At the r2SCAN+rVV10 level, the SnS-type SnTe monolayer (with +2% biaxial strain applied, after relaxing an initially polar structure) (remark: not checked against measurements) shows a shortest Sn-Te bond distance (Sn coordination number 5) of 2.89 Å and a longest Sn–Te contact around Sn in 5-fold coordination of 3.52 Å.